Platinum at an interstitial site in zinc blende cadmium sulphide [F-43m, no. 216] was studied in r2SCAN, where its shortest Pt–S separation, defect charge +2 equals 2.47 Å.